{"compound": "PdNi3B2", "space_group": "Fmm2", "method": "BEEF-vdW", "atomic volume [A^3/atom]": 9.7}
{"compound": "monoclinic cobalt(III) chloride (CoCl3)", "space_group": "C2/m", "method": "hybrid DFT (HSE06)", "calculated smallest direct gap [eV]": 3.205, "median photon energy hν for optical transitions [eV]": 6.205}
{"compound": "Si4Ge3Sn", "space_group": "Pmm2", "system": "+1.5% biaxial strain in the (010) plane", "method": "DFT (r2SCAN)", "a-axis length [Å]": 4.062, "b [Å]": 7.967, "lattice constant c [Å]": 5.740, "density ρ [g/cm3]": 4.014, "nearest-neighbor distance averaged over all atoms [Å]": 2.437, "minimum first-shell coordination distance d_min of Sn [Å]": 2.570}
{"compound": "tetragonal Al2MgSiZn", "space_group": "I4mm", "system": "+2% uniaxial deformation along [110]", "method": "DFT (PBEsol)", "density of states N(E) averaged over approximately E_F ± 0.2 eV [states/eV per atom]": 0.325, "elastic strain energy [meV per atom]": 1.421, "tension-positive uniaxial stress [GPa]": 1.395}
{"compound": "monoclinic InTe2", "space_group": "C2/m", "method": "WC", "density of states N(E) averaged over approximately E_F ± 0.2 eV [states/eV per atom]": 0.469}
{"compound": "cubic AgCu4Dy", "space_group": "F-43m", "method": "DFT (r2SCAN)", "atomic volume [A^3/atom]": 14.9}
{"compound": "trigonal Hf3S5Se3Zr", "space_group": "P3m1", "method": "PET-OMAD-S+D3(BJ) (machine-learned potential)", "atomic volume [A^3/atom]": 21.1}
{"compound": "Ag5PdAl", "space_group": "P1", "method": "MACE-MPA-0 (machine-learned potential)", "atomic volume [A^3/atom]": 17.1}
{"compound": "trigonal Al2LaO6Sc", "space_group": "P-3m1", "method": "DFT (PBEsol)", "atomic volume [A^3/atom]": 11.8}
{"compound": "trigonal Co2F6Mg", "space_group": "P-31m", "method": "DFT (PBEsol)", "formation energy [eV atom⁻¹]": -2.22}
{"compound": "tetragonal CdHg4Se2Te3", "space_group": "I-4m2", "method": "DFT (r2SCAN)", "remark": "without LO-TO splitting", "highest-frequency Γ mode without LO–TO splitting [1/cm]": 156}
{"compound": "U4Te3O4", "space_group": "I4/mmm", "method": "DFT (PBEsol)", "total magnetic moment per atom [μB/atom]": 0.90}
{"compound": "Cu4ZnHgSn2Se6Te2", "space_group": "Cm", "system": "-1.5% uniaxial strain along [010]", "method": "optPBE-vdW", "elastic strain energy [meV per atom]": 0.899, "tension-positive uniaxial stress [GPa]": -0.707}
{"compound": "orthorhombic sulfur dioxide (SO2)", "space_group": "Aea2", "method": "evGW0@r2SCAN", "calculated bandgap energy [eV]": 7.50}
{"compound": "trigonal Au3In2Ni", "space_group": "P3m1", "method": "DFT (PBEsol)", "formation energy [eV atom⁻¹]": 0.03}
{"compound": "monoclinic SSe2Te3Zn6", "space_group": "Pm", "method": "DFT (PBEsol)", "electron effective mass [m₀]": 0.10}
{"compound": "triclinic Nb3O10V", "space_group": "P1", "system": "+0.8% (001) biaxial strain", "method": "DFT (r2SCAN)", "a-axis length [Å]": 4.871, "b [Å]": 5.560, "lattice constant c [Å]": 6.706, "density ρ [g/cm3]": 4.946, "nearest-neighbor distance averaged over all atoms [Å]": 1.816, "minimum first-shell coordination distance d_min of Nb [Å]": 1.773}
{"compound": "tetragonal Ag4Al3Ca2Mg", "space_group": "P-4m2", "system": "with the lattice vectors of Ca2MgAg4Ga3", "method": "DFT (PBEsol)", "density of states N(E) averaged over approximately E_F ± 0.2 eV [states/eV per atom]": 0.475}
{"compound": "trigonal GeMn2Pd3", "space_group": "P-3m1", "system": "at 6 GPa", "method": "r2SCAN+rVV10", "density of states N(E) averaged over approximately E_F ± 0.2 eV [states/eV per atom]": 0.389, "spin polarization around the Fermi energy [%]": -9.49, "highest spin moment of any atom [μB]": 4.107}
{"compound": "trigonal Fe2Ni7", "space_group": "P-31m", "method": "PBEsol+SOC", "density of states N(E) averaged over approximately E_F ± 0.2 eV [states/eV per atom]": 0.998, "highest spin moment of any atom [μB]": 2.577, "maximum absolute local orbital moment [μB]": 0.061}
{"compound": "tetragonal BaGeLi2O4", "space_group": "I-42m", "method": "DFT (PBEsol)", "atomic volume [A^3/atom]": 12.8}
{"compound": "DyLi2Pb", "space_group": "Fm-3m", "method": "MACE-MPA-0 (machine-learned potential)", "lowest zone-center optical phonon frequency (negative if imaginary) [1/cm]": 94.03}
{"compound": "trigonal HfNi4Zr", "space_group": "P-3m1", "method": "MACE-MPA-0 (machine-learned potential)", "atomic volume [A^3/atom]": 13.9}
{"compound": "CrMn2", "space_group": "Fd-3m", "system": "on the lattice of WMn2", "method": "WC", "density of states N(E) averaged over approximately E_F ± 0.2 eV [states/eV per atom]": 1.652, "highest spin moment of any atom [μB]": 0.001}